Calculated properties

DFT (r2SCAN) run on Hf3ZrN4 [P4/mmm], B substituting for N (next to 2 Hf and 4 Zr), 1 in 16 finished: N(E) within ~0.4 eV of EF = 0.278 states/eV per atom
DFT-PBEsol run on Hf2Ti4C3N3 [P1, No. 1] finished: N(E) within ~0.4 eV of EF = 0.294 states/eV per atom
WC run on SrCaAl4Si4 [P2/m, No. 10] finished: N(E) within ~0.4 eV of EF = 0.140 states/eV per atom
DFT-PBE run on W2AlSi3 [P4mm, No. 99] finished: N(E) within ~0.4 eV of EF = 0.331 states/eV per atom
DFT (r2SCAN) run on NbMoS4 [P-6m2], under +3% of biaxial strain in the (0001) plane finished: N(E) within ~0.4 eV of EF = 0.366 states/eV per atom
optB88-vdW run on BaIrAgIn2 [I4mm, No. 107], palladium at the silver position, site fraction 1/5 finished: N(E) within ~0.4 eV of EF = 0.595 states/eV per atom
DFT-PBE run on AgCuAs2Te2 [Pmn21, No. 31], phosphorus at the tellurium position (next to 3 Ag and 1 As), site fraction 1/8 finished: N(E) within ~0.4 eV of EF = 0.260 states/eV per atom
DFT-PBEsol run on Hf3TaNb2C6 [P-3m1, No. 164], neutral oxygen in an interstitial position, 36 atoms/cell finished: N(E) within ~0.4 eV of EF = 0.293 states/eV per atom